First-principles data

AlScN$_{2}$(010) (#8), film thickness 15.2 Å; r²SCAN; valence band maximum below the vacuum level 4.6 eV
InLiS$_{2}$, thin (11$\bar{2}$0)-oriented layer, around 8 Å in thickness, indices relative to the ordered structure's axes, outermost S exchanged for Se; PBE+D4; valence band maximum below the vacuum level 6.3 eV
AlCl3 (C2/m), sheet, 3 layers; PBE0@PBE; valence band maximum below the vacuum level 9.2 eV
AlSr$_{3}$N$_{3}$(0001) (#176), film thickness 10.7 Å; PBEsol; valence band maximum below the vacuum level 3.4 eV
Hf$_{2}$MgO$_{5}$(001) (#63), film thickness 15.7 Å; PBE; valence band maximum below the vacuum level 5.4 eV
Pt$_{2}$Pd$_{2}$Te$_{3}$SeS$_{4}$, ultrathin sheet; HSE06@PBE (remark: doubtful); valence band maximum below the vacuum level 5.7 eV
low cristobalite (SiO$_{2}$), (100)-oriented surface, film thickness 7.5 Å; r2SCAN+rVV10; valence band maximum below the vacuum level 8.1 eV [measured: SiO2 (amorphous): ionisation energy 9.4 eV]
PtSnS$_{4}$ (#10), ultrathin sheet, 3-layer; PBE+D3(BJ); valence band maximum below the vacuum level 6.0 eV